Computed values

Ca2Au3Ga2 in C2/m, no. 12 / r2SCAN / absorption cross section per unit volume of a small sphere in water from 400 to 700 nm: 21 μm²/μm³ / absorption cross section per unit volume of a small sphere in water from 700 to 1350 nm: 5.3 μm²/μm³
Cu13Al3 in Amm2, no. 38 / r2SCAN / absorption cross section per unit volume of a small sphere in water from 400 to 700 nm: 24 μm²/μm³ / absorption cross section per unit volume of a small sphere in water from 700 to 1350 nm: 1.1 μm²/μm³